crystal; space group; case; functional; remark; result
platinum (Pt); #225; S on Pt's site at the top of the slip by 1/6[11-2] on (111); PBEsol on r²SCAN geometries; "not checked against measurements; a lower structure may be missing"; E_seg at the site nearest the fault plane, negative for binding -0.232 eV
In-Ga-O in the amorphous phase (In:Ga at. ratio 1:5); -; "O atom (bonded to 1 In and 2 Ga; 2.96 Å from the defect) at an O vacancy (charge +2; the missing O was bonded to 1 In and 2 Ga; nearest metals Ga at 1.7 Å, Ga at 2.3 Å, In at 2.5 Å, Ga at 3.0 Å and Ga at 3.2 Å)"; LAK on r²SCAN geometries; "such values missed their lab check; a learned potential made the glass"; ¹⁷O QCC (C_Q) 5.32 MHz
α-aluminium oxide; -; germanium-for-aluminum substitution adjacent to a chlorine-for-oxygen substitution, charge +1, spin 1/2, about C1 symmetry, nucleus: O with 3 Al at 1.83 to 1.97 Å and 1 Ge at 2.01 Å, 2.01 Å from the atom with the most spin; r²SCAN on HSE06 geometries; "this charge is never the stable one; in a test radical the isotropic part was over 25% off the all-electron value"; "a_iso(¹⁷O) -133 MHz; uniaxial hyperfine constant b of the oxygen-17 nucleus (A∥ = a + 2b) -22.0 MHz"
HfO2 (amorphous, 6.7 surface F per nm²); -; "surface Hf atom (bonded to 4 O and 2 F, and to F of the adsorbate; 3.2 Å below the adsorbate-free surface's top heavy atom) beside intact adsorbed SiF4, surface coverage 0.84 nm⁻²"; r²SCAN ΔSCF on r²SCAN+rVV10 geometries; "its lab check passed, but had no case like this; one small patch, and a learned potential made the glass; the surface is metastable, as it has a lower form; a bond of the surface opens; less sure for a transition metal in a compound"; "Hf 4f7/2 binding energy shift relative to the substrate peak 1.01 eV; Hf 4f7/2 core-level shift excluding final-state screening, relative to the same line of the substrate 0.78 eV; final-state contribution to the Hf 4f7/2 core-level shift relative to the substrate peak 0.23 eV"
interstitial H near the interface of amorphous Al2O3 on SnO(001); -; 0.4 Å into the amorphous Al2O3 from interface 1, bonded to 1 O at charge +1, bonded to 1 Sn at charge -1, Fermi level at the VBM of SnO, against H2 molecules; HISS; "one site in one model; its depth differs with its charge; not checked against measurements"; formation energy for a defect charge of -1 1.19 eV
wurtzite GaN; P63mc; Fe on Ga's site next to interstitial N, charge +1, spin 5/2, about C1 symmetry; DFT-HSE06; "a state with opposed spins is lower; not HSE06's ground state"; "total spin population on the Fe atoms 3.75 electrons; total spin population on the Ga atoms 0.13 electrons; total spin population on the N atoms 1.12 electrons"
Ba-doped monoclinic Hf0.5Zr0.5O2 (P21/c) with Ba on 3.12% of cation sites and charge-compensating vacancies on 1.56% of O sites; -; polar-phase (111) in-plane lattice, ε∥ = +1%, this phase in its lowest-energy epitaxial orientation, single quasirandom Zr16Hf15BaO63 supercell; DFT-r2SCAN; not checked against measurements; relative energy with respect to the ferroelectric Pca2_1 film 24.0 meV per formula unit
In-Zn-O in the amorphous phase (In:Zn at. ratio 1:2); -; "O atom (neighbours Zn at 1.93 Å (which has 4 O), In at 2.06 Å (5 O), In at 2.14 Å (6 O); 3.21 Å from the defect) at an O vacancy holding one H (charge +1; as H on metal; the missing O was bonded to 3 Zn; nearest metals Zn at 1.7 Å, Zn at 1.8 Å, Zn at 2.7 Å, Zn at 2.9 Å and Zn at 3.2 Å)"; r²SCAN ΔSCF; "not checked against measurements; a learned potential made the glass; without the cell's charged background, about 0.2 eV higher per unit of positive charge"; ΔEB(O 1s) with respect to the pristine-film O average -0.88 eV